YRh4In6 (space group I-42m, No. 121) by DFT-r2SCAN -> number of 5p electrons per indium atom in filled states 1.8, normalized first moment of the occupied In 5p projected density of states about E_F -2.83 eV
Sm2Ru3Sn5 (space group I-43m, No. 217) by DFT-r2SCAN -> number of 5p electrons per tin atom in filled states 2.5, normalized first moment of the occupied Sn 5p projected density of states about E_F -2.71 eV
Rb3TaPoSe3 (space group R3m, No. 160) by r²SCAN+rVV10 -> number of 4p electrons per rubidium atom in filled states 6.0, mean energy of the filled rubidium 4p states measured from the valence band edge -10.53 eV, number of 5d electrons per tantalum atom in filled states 3.7, number of 6p electrons per polonium atom in filled states 4.9, mean energy of the filled polonium 6p states measured from the valence band edge -0.81 eV, number of 4p electrons per selenium atom in filled states 4.8
CH5FO4PSc (space group P212121, No. 19) by r²SCAN+rVV10 -> number of 3p electrons per phosphorus atom in filled states 1.4, mean energy of the filled phosphorus 3p states measured from the valence band edge -5.02 eV, number of 2p electrons per oxygen atom in filled states 5.0, mean energy of the filled oxygen 2p states measured from the valence band edge -2.50 eV, number of 2p electrons per fluorine atom in filled states 5.6, mean energy of the filled fluorine 2p states measured from the valence band edge -3.55 eV
C14H19N3O3 (space group P21) by r²SCAN+rVV10 -> number of 2p electrons per carbon atom in filled states 2.7, mean energy of the filled carbon 2p states measured from the valence band edge -4.77 eV, number of 1s electrons per hydrogen atom in filled states 0.7, mean energy of the filled hydrogen 1s states measured from the valence band edge -5.62 eV, number of 2p electrons per oxygen atom in filled states 4.7, mean energy of the filled oxygen 2p states measured from the valence band edge -2.93 eV
LaPt3Si (space group P4mm, No. 99) by DFT-r2SCAN -> number of 3p electrons per silicon atom in filled states 2.7, normalized first moment of the occupied Si 3p projected density of states about E_F -4.65 eV
Mg2CoRuSb2 (space group Ibam, No. 72) by DFT-r2SCAN -> number of 3d electrons per cobalt atom in filled states 8.1, normalized first moment of the occupied Co 3d projected density of states about E_F -1.69 eV, number of 4d electrons per ruthenium atom in filled states 7.8, normalized first moment of the occupied Ru 4d projected density of states about E_F -2.35 eV, number of 5s electrons per antimony atom in filled states 1.7, normalized first moment of the occupied Sb 5s projected density of states about E_F -10.17 eV
Co6AlSi (space group P4/mmm, No. 123) by DFT-r2SCAN -> number of 3d electrons per cobalt atom in filled states 7.8, normalized first moment of the occupied Co 3d projected density of states about E_F -2.76 eV, number of 3p electrons per aluminum atom in filled states 2.7, normalized first moment of the occupied Al 3p projected density of states about E_F -4.20 eV, number of 3p electrons per silicon atom in filled states 3.2, normalized first moment of the occupied Si 3p projected density of states about E_F -4.91 eV